Simulation summary

When ScNiC2 in P4/nmm is calculated with optB88-vdW, the density of electronic states g(E) within roughly 0.2 eV on either side of the Fermi level is 0.431 states/eV per atom.

We ran GGA-PBEsol on Ni2Sn3 in P-3m1 and found that its B0 is 94 GPa.

We ran optB88-vdW on CaMgLa2 in Fm-3m and found that its E_f is 0.01 eV per atom.

We ran SevenNet-0 (machine-learned potential) on Ta2CrCo3 in R-3m and found that its B0 is 209 GPa.

When RbLiGeF6 in P312 ([0001]–[1-100] shear strain: +3.6%) is calculated with HSE, the theoretical lowest direct band-gap energy E_dir is 8.757 eV.

We ran GGA-PBEsol on SnPbTe2 in P4/mmm and found that its Voigt–Reuss–Hill shear modulus is 29.05 GPa, its E_Hill is 72.18 GPa, its highest zone-center phonon frequency of the computed cell is 91.38 cm⁻¹, its mixing energy relative to PbTe and SnTe in the Fm-3m structure is 6.881 meV/atom, its Voigt-Reuss-Hill Poisson ratio ν_VRH is 0.242 and its polycrystalline P-wave velocity is 3.378 km s⁻¹.

We ran GGA-PBEsol on rock-salt SrSe in Fm-3m and found that its highest zone-center phonon frequency of the computed cell is 149.1 cm⁻¹.

When MoO2I2 in Cc (in the MoO2Br2 lattice) is calculated with r2SCAN+rVV10, the lowest optical phonon frequency at Γ (imaginary shown as negative) is 48.10 cm⁻¹.

When SeO2 in Aea2 is calculated with PBEsol+D3(BJ) (remark: without LO-TO splitting), the highest-frequency Γ mode without LO–TO splitting is 876 cm⁻¹.

When PbBi2O4 in R-3m is calculated with rVV10, the CBM effective mass is 1.97 m0.

We ran MACE-MPA-0 (machine-learned potential) on AgCuO2 in C2/m (remark: doubtful: it relaxed to a cell whose proportions differ from the given one's by over 8%) and found that its E_f is -0.49 eV per atom.

When La6MoSe12 in R-3 is calculated with HSE, the theoretical lowest direct band-gap energy E_dir is 0.704 eV.